When LaGa₃O₆ (space group No. 14) (no spin) is calculated with r2SCAN+U, the ρ is 6.51 g/cm^3.

We ran r²SCAN on Ir2Si3 (space group Cmc21) and found that its ρ is 10.83 g/cm^3, its decomposition energy (negative if stable) is 187 meV atom⁻¹, its atomization energy per atom is 6.15 eV atom⁻¹ and its total density of states (TDOS) at EF is 0.17 per eV per atom.

We ran r²SCAN on MnNiSi (space group No. 189) and found that its ρ is 6.49 g/cm^3, its decomposition energy (negative if stable) is 5 meV atom⁻¹, its atomization energy per atom is 4.70 eV atom⁻¹ and its total density of states (TDOS) at EF is 0.24 per eV per atom.

We ran r²SCAN on LiMnOs₃ (space group No. 164) and found that its ρ is 14.61 g/cm^3, its decomposition energy (negative if stable) is 80 meV atom⁻¹, its atomization energy per atom is 5.80 eV atom⁻¹ and its total density of states (TDOS) at EF is 0.56 per eV per atom.